First-principles data

Crystal & Symmetry & System & Functional & Remark & Result \\
\hline
ordered CuSnAs$_{1.5}$Sb$_{0.5}$ & C2, #5 & - & PET-OMat-S (machine-learned potential) & - & G$_{H}$ 12.49 GPa; polycrystalline Young's modulus (Hill) 34.85 GPa; Γ-point frequency of the computational cell's topmost phonon branch 232.3 cm^-1; Poisson's ratio from the Hill-averaged bulk and shear moduli 0.395; longitudinal sound velocity v$_{l}$ (polycrystalline) 3.560 km s⁻¹; speed of sound (shear waves, polycrystal) 1.481 km s⁻¹ \\
SnSi$_{5}$ & Cmc2$_{1}$, #36 & - & WC & - & average DOS within approximately ±0.4 eV of the Fermi level 0.070 states/eV per atom \\
HfZrMoZn (1 1 0) surface & F$\bar{4}$3m, #216 & 9.3 Å film & HSE06 & - & average DOS within approximately ±0.2 eV of the Fermi level 0.655 states/eV per atom \\
MgPbS2 & R-3m & (11-20) surface, 7.8 Å film & HSE06 & - & average nearest-neighbor distance ⟨d$_{NN}$⟩ 2.505 Å; film thickness t from the outermost nuclear positions 6.731 Å; minimum interatomic distance 2.422 Å \\
CaAu$_{4}$Al$_{8}$ & I4/mmm, #139 & - & r2SCAN & - & ΔE$_{f}$ -0.3 eV atom⁻¹ \\
VPd$_{3}$ & Pm$\bar{3}$m, #221 & point defect Zr$_{\mathrm{V}}$, 1 in 8 & r2SCAN & not the ground state; doubtful & substitutional energy -2.7 eV \\
NbVO$_{5}$ & P4/nmm, #129 & point defect v$_{\mathrm{V}}$[0], 28-atom cell & r2SCAN & - & avg. 1NN radial relaxation around the defect (+ outward, − inward) -0.066 Å; displacement d$_{max}$ of the most displaced host atom 0.178 Å \\
orthorhombic NiGe & - & - & PBEsol & - & average DOS within approximately ±0.4 eV of the Fermi level 0.310 states/eV per atom \\
Ag$_{9}$Cu$_{3}$Sn$_{4}$ & Pm, #6 & point defect H$_{\mathrm{i}}$[0], 32-atom cell & LDA & doubtful: the k-mesh, or the interpolation on it, may be too coarse & average DOS within approximately ±0.4 eV of the Fermi level 0.282 states/eV per atom \\
Sr$_{2}$PdCu$_{4}$Sb$_{3}$ & P$\bar{4}$m2, #115 & point defect Ar$_{\mathrm{i}}$[0], 30-atom cell & SOGGA & - & average DOS within approximately ±0.4 eV of the Fermi level 0.294 states/eV per atom \\
FrCdCl3 & Pm-3m & Li substituting for Cd, 1 in 8 & PBEsol & doubtful & total magnetization of the cell 0.999 μ_B \\
orthorhombic ZnCu2GeS2Se2 & Pmn2_1 & S-site I (I_S) (site 1 of 2), 25% I doping & PBEsol & - & calculated energy of the lowest unoccupied state relative to the highest occupied state 0.000 eV \\
Cs$_{2}$VF$_{4}$ (0 0 1) surface & I4/mmm, #139 & 14.6 Å film & PBEsol & not the ground state; doubtful: the k-mesh, or the interpolation on it, may be too coarse & magnetic moment 0.4 Bohr magnetons per atom \\
ScRhCoSi$_{2}$ & I$\bar{4}$m2, #119 & - & PBEsol & - & average DOS within approximately ±0.4 eV of the Fermi level 0.500 states/eV per atom \\
U$_{2}$Co$_{3}$Si (10$\bar{1}$0) surface & P6$_{3}$/mmc, #194 & 13.1 Å film & rVV10 & - & magnetic moment 0.1 Bohr magnetons per atom \\
LaIrSn (10$\bar{1}$0) surface & P$\bar{6}$2m, #189 & 12.9 Å film & HSE06 & - & WF 2.8 eV \\
ZrPdSi & Pnma, #62 & point defect Zn$_{\mathrm{Pd}}$, 1 in 8 & MS1 & doubtful: it includes the strain energy of another functional's geometry & substitutional energy 1.7 eV \\
ordered Ga$_{0.4}$Al$_{0.6}$P$_{0.2}$As$_{0.8}$ & R3m, #160 & point defect Be$_{\mathrm{Al}}$ (site 2 of 3), 1 in 21 & N12 & doubtful: it includes the strain energy of another functional's geometry & substitutional energy 1.1 eV \\
BaH$_{5}$O$_{3}$Br & P4/nmm, #129 & point defect Te$_{\mathrm{Br}}$, 1 in 4 & DD-RSH-CAM & - & calculated largest gap near E$_{F}$ 3.254 eV; calculated energy of the lowest unoccupied state relative to the highest occupied state 2.568 eV; total magnetization of the cell 1 μ_B; highest spin magnetic moment among all atomic sites 0.748 μ_B \\
HgInPSe (11$\bar{2}$0) surface & R3m, #160 & 6.3 Å film & HISS & - & calculated band gap 2.0 eV \\
Ra$_{2}$MgF$_{6}$ (1 0 0) surface & I4/mmm, #139 & 8.2 Å film & HSE06 & - & calculated direct band gap 7.300 eV \\
Sc3Ir2Co & Cmmm & - & PET-OMat-S (machine-learned potential) & - & ΔE$_{f}$ -0.8 eV atom⁻¹ \\
ScPbIO6 & P312 & (11-20) surface, 5.4 Å film & LDA & - & ionization potential 7.1 eV \\
Nb$_{2}$V$_{2}$N$_{5}$ & Cm, #8 & - & r2SCAN & - & average DOS within approximately ±0.4 eV of the Fermi level 0.399 states/eV per atom; enthalpy of mixing ΔH$_{mix}$ from the I4/m end members Nb$_{4}$N$_{5}$ and V$_{4}$N$_{5}$ 23.95 meV per atom \\
Rb$_{2}$CdPb & Cmcm, #63 & point defect Rb$_{\mathrm{i}}$[0], 32-atom cell, from the pure elements & r2SCAN & doubtful & formation energy 1.0 eV \\
WMoRuNi & Pmm2, #25 & point defect Fe$_{\mathrm{Mo}}$, 1 in 8 & r2SCAN & - & average DOS within approximately ±0.4 eV of the Fermi level 0.923 states/eV per atom \\
ordered Ga$_{0.25}$Al$_{0.75}$As$_{0.75}$Sb$_{0.25}$ & Amm2, #38 & point defect Sn$_{\mathrm{Al}}$ (next to 2 As and 2 Sb), 1 in 12 & BEEF-vdW & - & calculated energy of the lowest unoccupied state relative to the highest occupied state 0.000 eV \\
TiGeTe4 & Cmc21 & sheet, 2 layers & r2SCAN+D3(BJ) & - & calculated band gap 0.6 eV \\
Cu$_{4}$InSn$_{2}$Bi & Pmm2, #25 & - & PBEsol & - & bulk modulus B$_{0}$ 88 GPa \\
Zr$_{7}$CN$_{6}$ & C2/m, #12 & - & PBEsol & - & average DOS within approximately ±0.4 eV of the Fermi level 0.311 states/eV per atom \\
ordered LiBa$_{0.5}$Sr$_{0.5}$Bi (11$\bar{2}$0) surface & P$\bar{3}$m1, #164 & 9.9 Å film & BEEF-vdW & doubtful: it includes the strain energy of another functional's geometry & surface energy σ 0.6 J m-2 \\
CaCr2O6 & C2/m & - & mBEEF & doubtful & average electron effective mass 2.76 m0 \\